Q: What does HSE06 give for lanthanum substituting for barium (La_Ba) in ordered Ba1.5Sr0.5ZnWO6 (R3m) (Wyckoff position 3a (0, 0, 0.5)) (remark: further charges may be stable)?
A: The transition level above valence band (+1/0) is 4.00 eV and the transition level below conduction band (+1/0) is 0.48 eV.

Task: estimate the r²SCAN+rVV10 result for the (001) facet of Ba2Ge2Te5 (Pna21) (terminated by half a layer of Te over Te and Ge).
Answer: mean surface energy 0.60 J/m² and mean tensile surface stress averaged over directions 0.4 N/m

Q: What does HSE06 give for yttrium substituting for barium (Y_Ba) in PbCl2-type BaF2?
A: The transition level above valence band (+1/0) is 8.32 eV, the transition level below conduction band (+1/0) is 0.80 eV, the transition level above valence band (0/-1) is 8.39 eV and the transition level below conduction band (0/-1) is 0.73 eV.

Q: What does r²SCAN+U give for the (110) facet of MoO6ScZr (P42nm) (terminated by O over 2 O)?
A: The surface energy is 0.88 J/m2.

Task: estimate the r2SCAN result for the (001) facet of CoErGa5 (P4/mmm) (terminated by ErGa over 2 Ga).
Answer: work function 3.51 eV

Q: What does r2SCAN give for the (001) facet of N5TaY4 (I4) (terminated by Ta over Y4N4)?
A: The work function is 2.35 eV.

Q: What does r²SCAN with HSE06 band edges give for a bismuth-site vacancy (V_Bi) in Ba2BiLaO6 (C2/m)?
A: The zero phonon line (hole capture at charge -1) is 1.99 eV, the relaxation energy (hole capture at charge -1) is 0.78 eV, the mean phonon energy (hole capture at charge -1) is 42 meV, the lower bound on the Huang Rhys factor (hole capture at charge -1) is 18.7, the classical barrier to nonradiative capture (hole capture at charge -1) is 0.47 eV and the emission peak if radiative (hole capture at charge -1) is 1.21 eV.

Task: estimate the HSE06 result for lithium substituting for strontium (Li_Sr) in Al2GeO6Sr (C2/c) (remark: further charges may be stable).
Answer: transition level above valence band (0/-1) 0.66 eV and transition level below conduction band (0/-1) 4.96 eV

Q: What does r2SCAN give for the (0001) surface of LiHg3 (P63/mmc) (ending in LiHg3 over LiHg3)?
A: The tensile surface stress averaged over directions is 0.9 N/m.

Task: estimate the r2SCAN result for dilute oxygen substituting for carbon (O_C) in CV2 (P-3m1) (remark: with a chemical potential of -1.68 eV for the replaced atom).
Answer: heat of solution from its element -4.27 eV

Task: estimate the r2SCAN result for the (150) surface of Bi2OS2 (Cmc21) (ending in half a plane of O2S2 over Bi, from the bulk band edges).
Answer: electron affinity 3.56 eV

Task: estimate the HSE06 result for PdPtS4 (C2/m).
Answer: calculated layer band gap 1.85 eV

Task: estimate the r2SCAN result for a complex of tantalum substituting for tungsten and chlorine substituting for sulfur (Ta_W–Cl_S) in 2H-S2W (P63/mmc).
Answer: lowest energy found relative to the nearest pair (charge 0, 3.96 Å apart) 0.29 eV, lowest energy found relative to the nearest pair (charge 0, 4.6 Å apart) 0.53 eV and lowest energy found relative to the nearest pair (charge 0, 5.06 Å apart) 0.31 eV

Q: What does r2SCAN give for the (10-10) facet of FeN2W (P63/mmc) (terminated by N over FeW)?
A: The surface energy is 2.60 J/m2.

Task: estimate the r2SCAN result for the (100) facet of cuprostibite (Cu2Sb) (terminated by Cu2Sb over Cu2Sb).
Answer: surface energy 0.87 J/m2

Q: What does r²SCAN+rVV10 with HSE06 band edges give for Cd vacancy in CdGa4Sb4Se (R3m) (in the growth that favours it most)?
A: The formation energy with Fermi level in mid gap is 0.78 eV.

Q: What does r2SCAN give for the (100) facet of tetragonal F2Mg (terminated by F over Mg, from the bulk band edges)?
A: The ionization energy is 10.45 eV.

Task: estimate the r2SCAN result for a random alloy of CuGa0.25Fe0.75S2 (I-42d).
Answer: mean nearest neighbour distances (Ga–S) 2.29 Å and mean nearest neighbour distances (Fe–S) 2.26 Å

Q: What does r²SCAN+rVV10 with HSE06 band edges give for fluorine substituting for selenium (F_Se) in ordered CdSe0.5S0.5 (P3m1) (in the growth environment that most promotes this defect)?
A: The formation energy with Fermi level at valence band top (charge +1) is -0.29 eV and the formation energy with Fermi level at valence band top (charge -1) is 2.88 eV.

Task: estimate the r²SCAN with HSE06 band edges result for Co on Pt's site in CdPtGeO5 (C2/c).
Answer: unpaired electrons (charge 0) 1 and unpaired electrons (charge -2) 3

Task: estimate the HSE06 result for the (110) surface of Cu2HgSiTeS3 (Cm) (ending in half a plane of Hg over Te, from the bulk band edges).
Answer: ionization energy 5.01 eV

Task: estimate the r2SCAN result for W at infinite dilution in alpha-Ti (remark: it replaces Ti).
Answer: heat of solution from its element 0.81 eV, heat of solution at saturation 0.92 eV, change of volume -2.4 Å³ per solute atom and strongest binding with a neighbouring vacancy 0.15 eV

Task: estimate the r²SCAN+rVV10 result for La8CN3 (C2/m).
Answer: layer thickness between outermost nuclei 2.85 Å, layer spacing in the crystal 6.64 Å and shortest contact between layers 4.25 Å

Task: estimate the r2SCAN result for a complex of zirconium substituting for hafnium and tungsten substituting for hafnium (Zr_Hf–W_Hf) in baddeleyite-type HfO2 (remark: some electrons of W_Hf–Zr_Hf(-3) may be the host's own).
Answer: transition level above valence band (-1/-3) 4.47 eV